Calculated properties

the reactant complex of the gas-phase ligand exchange SiH3OCH3 + BH3 → SiH4 + BH2OCH3, singlet by PW6B95-D3(BJ)//ωB97X-D3(BJ) (remark: not checked against measurements) -> H(298 K) − ΣH(free reactants, 298 K) -72.7 kJ/mol